At the PBE level, UPt4Hg (F-43m) shows a ρ of 18.29 g/cm^3, a formation energy with respect to competing phases of 10 meV/atom, a cohesive energy of the solid of 5.30 eV per atom and a N(E_F) of 1.27 per eV per atom.